DFT results

r2SCAN+rVV10 gives free-standing pristine monolayer 1T-PtS2 an absolute HOMO level on the vacuum scale of -6.82 eV and an E_LUMO vs. vacuum of -4.58 eV. RPBE gives an individual Cu adatom on W(110) at +1.5% (tensile) in-plane biaxial strain (remark: not checked against measurements) a minimum activation energy for surface diffusion by hopping of 0.267 eV. ωB97M-V/SMD//B3LYP-D4 with no outer waters predicts that the aqueous conversion of [Zn(CH3S)(H2O)4]⁺ (distorted trigonal bipyramidal, singlet, ligand bound by 1 thiol S) to [Zn(CH3S)(H2O)3]⁺ (tetrahedral, singlet, ligand bound by 1 thiol S) (balanced by liquid water; ligand, in any protonation state: methanethiolate) (remark: not checked against measurements) has a standard-state Gibbs free energy change (25 °C) of -4.3 kJ mol⁻¹. LDA on PBEsol geometries gives randomly distributed Mo vacancies in molybdenum disilicide (I4/mmm) (10% of Mo sites, equivalent to 3.2 per 100 total lattice sites) a DOS at E_F of 0.089 states/(eV atom). RPBE predicts that the tin–vacancy pair moving on the iridium sublattice in fcc iridium (Fm3̄m) (path: the lowest for long-range travel) (remark: the same calculation in PBEsol missed its lab check) has a lowest eigenvalue of the saddle-point elastic dipole tensor relative to the orientation-averaged ground state (positive for lattice expansion) of 0.2 eV, a middle principal value of the elastic dipole difference between the transition state and the orientational average of the ground state, positive for expansion of 4.4 eV and a largest eigenvalue of ΔP_ij = P_ij(saddle) − ⟨P_ij(ground state)⟩ averaged over orientations (positive for lattice expansion) of 17.4 eV. PBEsol gives Ca-substituted perovskite SrTiO₃ (4 Ca on Sr sites per 8 formula units) (one quasi-random cell, (001) film at -3% biaxial strain, space group P42mc, pseudocubic axes a ≤ b) (remark: the same calculation in PBEsol on the r2SCAN+rVV10 structure missed its lab check; for one orientation of the dopants) an a-axis high-frequency permittivity ε_∞ of 5.71, an optical dielectric constant along the b axis of 5.71 and an optical dielectric constant along the c axis of 4.97. B3LYP-D4/C-PCM predicts that the first transition state in the aqueous cleavage of the Si-H bond of SiH-H on an edge of a ten-atom cage cut from silicon and capped with H, as on a (100) face (a cluster model of silicon) by F⁻ (3 further explicit waters, etchant at 1 mol/L, associative path; at this point: Si-F forms) has a Si–H distance to the leaving group of 1.485 Å, a magnitude of the imaginary wavenumber of 110 cm⁻¹, a Si-F distance (forming bond) of 2.204 Å and an angle between the forming bond and the leaving-group bond of 80 °. HSE06 predicts that a scandium dopant on a hafnium site (Sc_Hf) in baddeleyite-type hafnium oxide (charge 0, spin 1/2, about C1 symmetry, nucleus: Hf with 7 O at 2.04 to 2.23 Å, 2.23 Å from the atom with the most spin) (remark: a lower, rearranged state exists) has a Voronoi atomic spin population ρ of -0.012 electrons, a PAW-sphere p spin population of the atom of -0.001 electrons and a d-orbital spin population in the atom's PAW sphere of -0.011 electrons.